{"compound": "pyrite-type GeN2", "method": "r2SCAN shifted to the HSE06 gap", "zero-frequency electronic refractive index": 2.46, "ion-clamped dielectric constant": 6.03, "refractive index n (λ = 589 nm)": 2.52, "Abbe number (ν_d)": 33, "photon energy at which the direct absorption coefficient reaches 1 μm⁻¹ [eV]": 4.41, "calculated absorption onset relative to the band gap [eV]": 0.55}
{"compound": "Rb4ZrS4", "space_group": "P4_2/nmc", "method": "r2SCAN+rVV10 shifted to the HSE06 gap", "zero-frequency electronic refractive index": 1.90, "ion-clamped dielectric constant": 3.62, "refractive index n (λ = 589 nm)": 1.98, "optical birefringence (λ → ∞)": 0.014, "double refraction for 589 nm light": 0.017, "Abbe number (ν_d)": 17}
{"compound": "SrEuF4", "space_group": "P4/mmm", "method": "r2SCAN shifted to the HSE06 gap", "zero-frequency electronic refractive index": 1.54, "ion-clamped dielectric constant": 2.36, "refractive index n (λ = 589 nm)": 1.56, "optical birefringence (λ → ∞)": 0.008, "double refraction for 589 nm light": 0.012, "photon energy at which the direct absorption coefficient reaches 1 μm⁻¹ [eV]": 3.60}
{"compound": "K3RuH7", "space_group": "Fmm2", "method": "r2SCAN shifted to the HSE06 gap", "zero-frequency electronic refractive index": 1.78, "ion-clamped dielectric constant": 3.15, "refractive index n (λ = 589 nm)": 1.81, "optical birefringence (λ → ∞)": 0.015, "double refraction for 589 nm light": 0.023, "Abbe number (ν_d)": 30}
{"compound": "Mn2GeI6", "space_group": "P-31m", "method": "r2SCAN+U+rVV10 shifted to the HSE06 gap", "zero-frequency electronic refractive index": 2.39, "ion-clamped dielectric constant": 5.70, "refractive index n (λ = 589 nm)": 2.55, "optical birefringence (λ → ∞)": 0.090, "double refraction for 589 nm light": 0.123, "Abbe number (ν_d)": 11}
{"compound": "CsSnSeS2", "space_group": "P-1", "method": "r2SCAN+rVV10 shifted to the HSE06 gap", "zero-frequency electronic refractive index": 2.29, "ion-clamped dielectric constant": 5.25, "refractive index n (λ = 589 nm)": 2.45, "optical birefringence (λ → ∞)": 0.349, "double refraction for 589 nm light": 0.480, "photon energy at which the direct absorption coefficient reaches 1 μm⁻¹ [eV]": 2.69}
{"compound": "K3PaGe2Te6", "space_group": "C2/m", "method": "r2SCAN+rVV10 shifted to the HSE06 gap", "zero-frequency electronic refractive index": 2.94, "ion-clamped dielectric constant": 8.67, "refractive index n (λ = 589 nm)": 3.71, "optical birefringence (λ → ∞)": 0.522, "double refraction for 589 nm light": 1.234, "photon energy at which the direct absorption coefficient reaches 1 μm⁻¹ [eV]": 2.08}
{"compound": "Ca2H2Te", "space_group": "I4/mmm", "method": "r2SCAN shifted to the HSE06 gap", "zero-frequency electronic refractive index": 2.39, "ion-clamped dielectric constant": 5.71, "refractive index n (λ = 589 nm)": 2.57, "optical birefringence (λ → ∞)": 0.011, "double refraction for 589 nm light": 0.033, "photon energy at which the direct absorption coefficient reaches 1 μm⁻¹ [eV]": 2.68}
{"compound": "TlPuS2", "space_group": "R-3m", "method": "r2SCAN+rVV10 shifted to the HSE06 gap", "zero-frequency electronic refractive index": 2.54, "ion-clamped dielectric constant": 6.43, "refractive index n (λ = 589 nm)": 2.72, "optical birefringence (λ → ∞)": 0.154, "double refraction for 589 nm light": 0.282, "photon energy at which the direct absorption coefficient reaches 1 μm⁻¹ [eV]": 2.63}
{"compound": "K4Na2Si6O15", "space_group": "C2/c", "method": "r2SCAN shifted to the HSE06 gap", "zero-frequency electronic refractive index": 1.51, "ion-clamped dielectric constant": 2.28, "refractive index n (λ = 589 nm)": 1.52, "optical birefringence (λ → ∞)": 0.017, "double refraction for 589 nm light": 0.017, "Abbe number (ν_d)": 71}
{"compound": "FrBrCl", "space_group": "I4/mmm", "method": "r2SCAN+rVV10 shifted to the HSE06 gap", "zero-frequency electronic refractive index": 1.94, "ion-clamped dielectric constant": 3.75, "refractive index n (λ = 589 nm)": 2.11, "optical birefringence (λ → ∞)": 0.847, "double refraction for 589 nm light": 1.210, "photon energy at which the direct absorption coefficient reaches 1 μm⁻¹ [eV]": 3.29}
{"compound": "Ca5Sb2Te2", "space_group": "Cmce", "method": "r2SCAN+rVV10 shifted to the HSE06 gap", "zero-frequency electronic refractive index": 2.88, "ion-clamped dielectric constant": 8.29, "refractive index n (λ = 589 nm)": 3.49, "optical birefringence (λ → ∞)": 0.140, "double refraction for 589 nm light": 0.477, "photon energy at which the direct absorption coefficient reaches 1 μm⁻¹ [eV]": 1.72}
{"compound": "SrYb(OH)2Cl2", "space_group": "P3m1", "method": "r2SCAN shifted to the HSE06 gap", "zero-frequency electronic refractive index": 1.74, "ion-clamped dielectric constant": 3.02, "refractive index n (λ = 589 nm)": 1.81, "optical birefringence (λ → ∞)": 0.008, "double refraction for 589 nm light": 0.010, "photon energy at which the direct absorption coefficient reaches 1 μm⁻¹ [eV]": 2.43}
{"compound": "Ba2LaNpS6", "space_group": "P2_1/c", "method": "r2SCAN+rVV10 shifted to the HSE06 gap", "zero-frequency electronic refractive index": 2.45, "ion-clamped dielectric constant": 5.98, "refractive index n (λ = 589 nm)": 2.71, "optical birefringence (λ → ∞)": 0.047, "double refraction for 589 nm light": 0.174, "photon energy at which the direct absorption coefficient reaches 1 μm⁻¹ [eV]": 1.93}
{"compound": "Cu2AlCrO4", "space_group": "P-3m1", "method": "r2SCAN+U shifted to the HSE06 gap", "zero-frequency electronic refractive index": 2.27, "ion-clamped dielectric constant": 5.16, "refractive index n (λ = 589 nm)": 2.38, "optical birefringence (λ → ∞)": 0.224, "double refraction for 589 nm light": 0.287, "Abbe number (ν_d)": 15}
{"compound": "PbFCl-type PmOCl", "method": "r2SCAN shifted to the HSE06 gap", "zero-frequency electronic refractive index": 1.99, "ion-clamped dielectric constant": 3.95, "refractive index n (λ = 589 nm)": 2.02, "optical birefringence (λ → ∞)": 0.040, "double refraction for 589 nm light": 0.042, "Abbe number (ν_d)": 43}